DFT results

compound; space group; theory; ΔE relative to Imma [meV/atom]
AlLaO3; I4/mcm; SevenNet-l3i5+D3(BJ) (machine-learned potential); 0.57